At the SevenNet-l3i5 (machine-learned potential) level, NbTi3Si4 in Pm (remark: without LO-TO splitting) shows a highest phonon wavenumber at q = 0 (without LO–TO splitting) of 442 cm-1.

According to HSE, AgNaF$_2$ in #194 (remark: doubtful) has a harmonic mean of the directional hole effective masses of 8.249 m₀.

According to PET-OMat-S (machine-learned potential), ZnCuTiMg in #216 (at 10 gigapascals) has a softest optical mode frequency at q = 0 (negative if unstable) of 148.3 cm-1.

According to MACE-MPA-0 (machine-learned potential), Pb$_2$Mn in #140 has a softest optical mode frequency at q = 0 (negative if unstable) of 41.07 cm-1.